Computed values

| Compound | Case | Functional | Remark | Substrate workfunction (WF) before SAM deposition [eV] |
|---|---|---|---|---|
| Ir(111) (clean surface) | ordered monolayer of the sulfonic acid C12H26O3S (R-SO3H → RSO3* + ½ H2, R = dodecyl), 4.49 molecules per nm², 2 per cell | r2SCAN+rVV10 on rev-vdW-DF2 geometries | not checked against measurements | 5.64 |
| Rh(111) (clean surface) | ordered monolayer of the phosphonic acid C11H25O3P (R-PO(OH)2 → RPO3H* + ½ H2, R = undecyl), 4.02 molecules per nm², 1 per cell | optB88-vdW on rev-vdW-DF2 geometries | not checked against measurements; noisy by about 0.05 eV | 5.47 |
| Au(111) (clean surface) | ordered monolayer of the alkyne C12H5F17 (R-C≡CH → RCC* + ½ H2, R = 1H,1H,2H,2H-perfluorodecyl), 3.43 molecules per nm², 1 per cell | optB88-vdW on rev-vdW-DF2 geometries | not checked against measurements; noisy by about 0.05 eV; without the herringbone reconstruction | 5.49 |
| Cu(110) (clean surface) | ordered monolayer of the phosphonic acid C10H6F17O3P (R-PO(OH)2 → RPO3H* + ½ H2, R = 1H,1H,2H,2H-perfluorodecyl), 3.19 molecules per nm², 2 per cell | BEEF-vdW on rev-vdW-DF2 geometries | not checked against measurements | 4.66 |
| Ru(101̄0) (clean surface) | ordered monolayer of the carboxylic acid C5H10O2 (R-COOH → RCOO* + ½ H2, R = butyl), 3.49 molecules per nm², 2 per cell | optB88-vdW on rev-vdW-DF2 geometries | not checked against measurements; noisy by about 0.05 eV | 5.04 |
| Ta(110) (clean surface) | ordered monolayer of the phosphonic acid C2H7O3P (R-PO(OH)2 → RPO3H* + ½ H2, R = ethyl), 3.72 molecules per nm², 2 per cell | optB88-vdW on rev-vdW-DF2 geometries | not checked against measurements; noisy by about 0.05 eV | 4.99 |
| bare θ-TaN(0001), ending in Ta | ordered monolayer of the carboxylic acid C11H5F17O2 (R-COOH → RCOO* + ½ H2, R = 1H,1H,2H,2H-perfluorodecyl), 3.84 molecules per nm², 2 per cell | BEEF-vdW on rev-vdW-DF2 geometries | not checked against measurements | 5.25 |
| bare WC(0001), ending in W | ordered monolayer of the phosphonic acid C4H11O3P (R-PO(OH)2 → RPO3H* + ½ H2, R = butyl), 3.9 molecules per nm², 2 per cell | optB88-vdW on rev-vdW-DF2 geometries | not checked against measurements; noisy by about 0.05 eV | 5.10 |
| tetragonal W₂N of β-Mo₂N type, bare (001) surface | ordered monolayer of the carboxylic acid C5H10O2 (R-COOH → RCOO* + ½ H2, R = butyl), 3.64 molecules per nm², 2 per cell | r2SCAN+rVV10 on rev-vdW-DF2 geometries | not checked against measurements | 3.92 |
| adsorbate-free NiAl(110) | ordered monolayer of the phosphonic acid C6H7O3P (R-PO(OH)2 → RPO3H* + ½ H2, R = phenyl), 3.46 molecules per nm², 2 per cell | optB88-vdW on rev-vdW-DF2 geometries | not checked against measurements; noisy by about 0.05 eV | 4.89 |
| Al(111) (clean surface) | ordered monolayer of the alcohol C4H10O (R-OH → RO* + ½ H2, R = butyl), 4.84 molecules per nm², 1 per cell | r2SCAN+rVV10 on rev-vdW-DF2 geometries | not checked against measurements | 4.20 |
| Nb(110) (clean surface) | ordered monolayer of the carboxylic acid C7H6O2 (R-COOH → RCOO* + ½ H2, R = phenyl), 4.34 molecules per nm², 2 per cell | r2SCAN+rVV10 on rev-vdW-DF2 geometries | not checked against measurements | 4.67 |
| Pt(111) (clean surface) | ordered monolayer of the phosphonic acid C11H23O3P (R-PO(OH)2 → RPO3H* + ½ H2, R = undec-10-enyl), 5 molecules per nm², 1 per cell | BEEF-vdW on rev-vdW-DF2 geometries | not checked against measurements | 5.92 |
| adsorbate-free TiN(100) | ordered monolayer of the phosphonic acid C6H2F5O3P (R-PO(OH)2 → RPO3H* + ½ H2, R = pentafluorophenyl), 3.74 molecules per nm², 2 per cell | optB88-vdW on rev-vdW-DF2 geometries | not checked against measurements; noisy by about 0.05 eV | 3.20 |